Calculated properties

Calculations on Si(GeH3)(OH)2–GeH3 + H3O⁺(aq) (Si–Ge acid hydrolysis, SiGe cluster model) (3 further explicit waters, etchant at 1 mol/L, direct path with no adduct) with LC-ωPBE-D3(BJ)/SMD//B3LYP-D4 (remark: this method missed its lab check; probably too high, as the hydronium must stay beside the bond; ωB97M-V's barriers for Ge and SiGe are far above those from measured etch rates) yield a Gibbs free energy of activation ΔG‡ at 25 °C for the greatest climb from the reactants or any previously reached minimum of 139.6 kJ mol⁻¹ and a log10 of the reaction rate per bond in 1/s from the Eyring equation at 25 °C with 1 M etchant of -11.7. With RPBE//r2SCAN+rVV10, we obtain for the ligand transfer Cl* + Al(CH3)3 → CH3* + AlCl(CH3)2, which hands CH3 to a top Zn atom (originally bonded to 4 Cl) on δ-ZnCl2(100) surface (1.82 nm² cell) (remark: r2SCAN+rVV10 missed its lab check on barriers) a forward activation barrier starting from the adsorbed reactant of 0.82 eV, a saddle-point energy relative to the separated reactants of 1.03 eV, a reverse barrier from an intermediate of -0.04 eV and a largest cumulative energy rise from any state to a later one on the reaction and desorption pathway of 1.03 eV. With DFT-HSE06, we obtain for Pt on Ga's site in β-Ga2O3 (space group C2/m) (in its lowest form at each charge) (remark: not checked against measurements) an Ω_rel for q = +1 with E_F at the valence-band maximum of 2.6 Å3, a relaxation volume in charge state +1 with the Fermi level at the conduction band minimum of 10.0 Å3, a rate of change of the formation energy with equibiaxial tensile strain in (001), charge +1, Fermi level at the top of the valence band of -46 meV/% and a slope of defect formation energy vs. tensile strain, uniaxial stress along [100], charge +1, Fermi level at the valence band edge of 1 meV/%. Calculations on the reaction AlBr2Cl* → AlBr2* + Cl* on Al-terminated γ-TiAl(110) with RPBE//rev-vdW-DF2 (remark: this method puts whole depositions too far uphill) yield a reaction energy relative to isolated adsorbed species, without coadsorbate interactions of 0.06 eV.